Simulation summary

Bi3SbS2Te4 (space group Pm), sheet, 2 layers / HSE06+D3 / theoretical electronic band gap: 0.59 eV
MgLaCuGa2 (space group #119), (100)-oriented surface, t_film = 6.4 Å / r2SCAN / vacuum work function: 3.51 eV
Ni2GaS3 (space group #9), neutral S_{Ni} center (site 1 of 2), 36-atom simulation cell / r2SCAN / mean radial shift ⟨Δr⟩ of the defect's first neighbours (negative if inward): 0.245 Å / largest host-atom relaxation distance: 0.597 Å
TiNi6Ge6 (space group #191), (10-11)-oriented surface, t_film = 11.3 Å / PBEsol / surface energy γ: 1.54 J m-2
InSnBi (space group #156), (11-20)-oriented surface, t_film = 3.4 Å / r2SCAN (remark: doubtful) / near-Fermi-level density of states (DOS, window half-width ≈ 0.2 eV): 0.486 states/eV per atom
ScPd3Au3 (space group #148) / LDA (remark: doubtful: it includes the strain energy of another functional's geometry) / ΔEf: -0.47 eV/atom
TaNi5 (space group F-43m), neutral Ni-on-Ta antisite, 24-atom cell / TM / near-Fermi-level density of states (DOS, window half-width ≈ 0.4 eV): 1.185 states/eV per atom / spin polarization near the Fermi level: -14.49 %
Ca2PF (space group #59), (010)-oriented surface, t_film = 6.4 Å / LAK / vacuum work function: 2.68 eV